Calculations on ZrTi3Si2Ge2 [No. 6] (at 8 GPa) with r²SCAN yield a mean density of states in a window of roughly ±0.2 eV centred on E_F of 0.357 states/eV per atom.

With GGA-PBE, we obtain for Mn2FeNi [No. 123] (+1% biaxial strain in the (100) plane) (remark: doubtful) a mean density of states in a window of roughly ±0.2 eV centred on E_F of 1.491 states/eV per atom, a Fermi-surface average of v_F of 2.502 10⁵ m/s, a strain energy of 2.335 meV atom⁻¹ and an average in-plane stress (tensile positive) of 3.677 GPa.

Calculations on PbSiGe2 [P3m1] with r²SCAN yield a mean density of states in a window of roughly ±0.2 eV centred on E_F of 0.159 states/eV per atom.

Calculations on Ti3InC [No. 221] (on the lattice of Sc3InC) with GGA-PBEsol yield a mean density of states in a window of roughly ±0.2 eV centred on E_F of 0.902 states/eV per atom, a VRH shear modulus G of 51.59 GPa, a VRH Young's modulus of 118.6 GPa, a second-order elastic constant C11 of 127.9 GPa, a second-order elastic constant C12 of 20.61 GPa and a second-order elastic constant C44 of 50.25 GPa.

With GGA-PBE, we obtain for MnFeCo2Ni4 [No. 25] a mean density of states in a window of roughly ±0.2 eV centred on E_F of 0.898 states/eV per atom, a spin polarization P close to the Fermi level of -31.69 % and a largest atomic spin magnetic moment of 3.250 Bohr magnetons.

With GGA-PBEsol, we obtain for TiN a mean density of states in a window of roughly ±0.2 eV centred on E_F of 0.401 states/eV per atom, a Fermi-surface average of v_F of 7.379 10⁵ m/s, a VRH shear modulus G of 201.7 GPa, a VRH Young's modulus of 494.9 GPa, a second-order elastic constant C11 of 644.0 GPa and a second-order elastic constant C12 of 130.8 GPa. In experiments on TiN (Fm-3m), the shear modulus is 192 GPa (cubic), the Young's modulus is 350 GPa, the C11 is 625 GPa (cubic) and the C12 is 165 GPa (cubic).

Calculations on bcc Ti (at 5 GPa) with GGA-PBEsol yield a mean density of states in a window of roughly ±0.2 eV centred on E_F of 2.018 states/eV per atom and a Fermi-surface average of v_F of 3.274 10⁵ m/s.

Calculations on SnGeCO [No. 156] with AM05 (remark: doubtful) yield a mean density of states in a window of roughly ±0.2 eV centred on E_F of 0.070 states/eV per atom.